DFT results

| Compound | System | Theory | Remark | Standard Gibbs free energy change at 25 °C [kJ/mol] |
|---|---|---|---|---|
| aqueous conversion of [Ga(HO2)3(H2O)2] (trigonal bipyramidal, singlet, ligand bound by 3 O, protonated at O ×3) to [Ga(HO2)3(H2O)3] (octahedral, singlet, ligand bound by 3 O, protonated at O ×3) | balanced by liquid water; ligand, in any protonation state: peroxide | ωB97M-V/SMD//B3LYP-D4 with no outer waters | not checked against measurements | 12.8 |
| aqueous conversion of [Zn(HO2)2(H2O)3] (trigonal bipyramidal, singlet, ligand bound by 2 O, protonated at O ×2) to [Zn(HO2)2(H2O)2] (tetrahedral, singlet, ligand bound by 2 O, protonated at O ×2) | balanced by liquid water; ligand, in any protonation state: peroxide | ωB97M-V/SMD//B3LYP-D4 with no outer waters | not checked against measurements | 1.4 |
| aqueous conversion of [TiO(NH3)(H2O)4]²⁺ (octahedral, singlet) to [TiO(NH3)(H2O)5]²⁺ (pentagonal bipyramidal, singlet) | H₂O(l) used to balance the equation | PBE0-D3(BJ)/SMD//B3LYP-D4 with no outer waters | not checked against measurements | 32.9 |
| the aqueous conversion of [Ba(C2H4NO2)(H2O)8]⁺ (distorted tricapped trigonal prismatic, singlet, ligand bound by 1 carboxyl O) to [Ba(C2H4NO2)(H2O)9]⁺ (bicapped square antiprismatic, singlet, ligand bound by 1 carboxyl O) | balanced by liquid water; ligand, in any protonation state: glycinate | ωB97M-V/SMD//B3LYP-D4 with no outer waters | not checked against measurements | 23.7 |
| aqueous conversion of [SbF3(H2O)2] (roughly square pyramidal, singlet) to [SbF3] (trigonal pyramidal, singlet) | H₂O(l) used to balance the equation | ωB97M-V/SMD//B3LYP-D4 with no outer waters | not checked against measurements | -6.2 |
| aqueous conversion of [VOF2(H2O)3] (distorted octahedral, doublet) to [VOF2(H2O)2] (trigonal bipyramidal, doublet) | H₂O(l) used to balance the equation | r2SCAN-D4/SMD//B3LYP-D4 with no outer waters | not checked against measurements | -7.6 |
| aqueous conversion of [TiOCl3(H2O)2]⁻ (distorted octahedral, singlet) to [TiOCl3(H2O)]⁻ (square pyramidal, singlet) | H₂O(l) used to balance the equation | r2SCAN-D4/SMD//B3LYP-D4 with no outer waters | not checked against measurements | -3.4 |
| aqueous conversion of [Sn(OH)(H2O)5]³⁺ (octahedral, singlet) to [Sn(OH)(H2O)6]³⁺ (pentagonal bipyramidal, singlet) | H₂O(l) used to balance the equation | r2SCAN-D4/SMD//B3LYP-D4 with no outer waters | not checked against measurements | 2.0 |
| aqueous conversion of [MoO3(C2H4NO2)]⁻ (distorted trigonal bipyramidal, singlet, ligand bound by 1 O on N and 1 carbonyl O, protonated at amide N) to [MoO3(C2H4NO2)(H2O)]⁻ (octahedral, singlet, ligand bound by 1 O on N and 1 carbonyl O, protonated at amide N) | balanced by liquid water; ligand, in any protonation state: acetohydroxamate | PBE0-D3(BJ)/SMD//B3LYP-D4 with no outer waters | not checked against measurements | 19.0 |
| aqueous conversion of [Cu(C10H12N2O8)(H2O)]³⁻ (distorted trigonal bipyramidal, singlet, ligand bound by 2 amine N and 2 carboxyl O) to [Cu(C10H12N2O8)(H2O)]³⁻ (trigonal bipyramidal, singlet, ligand bound by 2 amine N and 2 carboxyl O) | ligand, in any protonation state: ethylenediaminetetraacetate | ωB97M-V/SMD//B3LYP-D4 with no outer waters | not checked against measurements | 4.1 |
| aqueous conversion of [In(C3H2O4)(H2O)4]⁺ (octahedral, singlet, ligand bound by 2 carboxyl O) to [In(C3H2O4)(H2O)5]⁺ (capped trigonal prismatic, singlet, ligand bound by 2 carboxyl O) | balanced by liquid water; ligand, in any protonation state: malonate | PBE0-D3(BJ)/SMD//B3LYP-D4 with no outer waters | not checked against measurements | 20.0 |
| the aqueous conversion of [VO(C2HO4)(OH)(H2O)2]⁺ (distorted octahedral, singlet, ligand bound by 2 carboxyl O, protonated at carboxyl O) to [VO2(C2H2O4)(H2O)3]⁺ (octahedral, singlet, ligand bound by 1 carboxyl O, protonated at carboxyl O ×2) | balanced by liquid water; ligand, in any protonation state: oxalate | PBE0-D3(BJ)/SMD//B3LYP-D4 with no outer waters | not checked against measurements | 6.0 |